Calculated properties

Task: estimate the optB88-vdW//r2SCAN+rVV10 result for an inhibitor layer of aniline (bound by aniline + OH* → C6H6N* + H2O) on amorphous SiO2 with 4.1 OH per nm² (1.45 nm² cell) (remark: r2SCAN+rVV10 missed its lab check on layers' densities and losses; one patch of a glass that a learned potential made; the full layer is unfavourable at 200 °C and 100 Pa; the slab has a lower form; this layer may not form).
Answer: reaction energy per molecule for raising the grafting density from 2.8 to 3.4 nm⁻² 0.15 eV and reaction energy per molecule for raising the grafting density from 3.4 to 4.1 nm⁻² 0.56 eV